crystal; space group; system; method; theoretical bandgap energy [eV]; expt.
RbO2Cl; Cmcm, No. 63; +1% biaxial strain parallel to (001); MVS; 3.02; -
tetragonal silver indium selenide; -; -; HSE03; 0.79; band gap 1.2 eV